Calculated properties

compound  space group  functional  result
Fe2ClF5  C2, monoclinic  r²SCAN+U  largest atomic moment 4.02 μB; magnetisation 0.00 T; lead of parallel spins over the best other order -121 meV per magnetic atom
lead nickel oxide PbNi3O6  P-31m, trigonal  r²SCAN+U  largest atomic moment 1.65 μB; magnetisation 0.00 T; lead of parallel spins over the best other order -35 meV per magnetic atom
sodium manganese ruthenium oxide Na2MnRuO4  P2/m, monoclinic  HSE06  largest atomic moment 3.39 μB; magnetisation 0.00 T; lead of parallel spins over the best other order -26 meV per magnetic atom
Mn3FeIr2  I41md  r²SCAN  largest atomic moment 3.60 μB; magnetisation 0.00 T; size of the spin polarisation at Fermi level 0.0 %; lead of parallel spins over the best other order -327 meV per magnetic atom
lithium manganese gallium telluride Li2Mn2GaTe5  P1, triclinic  r²SCAN  largest atomic moment 4.25 μB; magnetisation 0.34 T; size of the spin polarisation at Fermi level 100 %; lead of parallel spins over the best other order 31 meV per magnetic atom
rubidium tungsten bromide Rb3W2Br9  R3m, rhombohedral  r²SCAN+rVV10  largest atomic moment 1.27 μB; magnetisation 0.00 T; lead of parallel spins over the best other order -135 meV per magnetic atom
Fe4Br7F3  P1, triclinic  r²SCAN+U+rVV10  largest atomic moment 3.86 μB; magnetisation 0.00 T; lead of parallel spins over the best other order -33 meV per magnetic atom
gadolinium yttrium phosphide Gd2Y3P4  P-3m1, trigonal  r²SCAN+rVV10  largest atomic moment 7.29 μB; magnetisation 0.00 T; size of the spin polarisation at Fermi level 0.0 %; lead of parallel spins over the best other order -18.2 meV per magnetic atom
EuSiH2  Pnma, orthorhombic  r²SCAN  largest atomic moment 6.56 μB; magnetisation 0.00 T; size of the spin polarisation at Fermi level 0.0 %; lead of parallel spins over the best other order -7 meV per magnetic atom
Cr2SI2  Fddd, orthorhombic  r²SCAN+rVV10  largest atomic moment 3.42 μB; magnetisation 0.63 T; lead of parallel spins over the best other order 13 meV per magnetic atom
lithium manganese vanadium oxide LiMnVO4  Pc, monoclinic  r²SCAN+U  largest atomic moment 4.02 μB; magnetisation 0.00 T; lead of parallel spins over the best other order -11 meV per magnetic atom
CaMnTeO6  P312  r²SCAN  largest atomic moment 2.50 μB; magnetisation 0.00 T; lead of parallel spins over the best other order -4 meV per magnetic atom